DFT results

When the band of the bend of SiH bonded to three Si (4 modes per cell) at the reacting site after the step Cl* + H* → HCl(g) (at two bonded surface atoms (Ge-Cl and Ge-H)) on Si(110) with adsorbed H covering the rest of the surface (cell area 1.3 nm²) is calculated with rev-vdW-DF2 (remark: the product may have lower forms), the harmonic wavenumber (intensity-weighted mean) is 603 cm-1.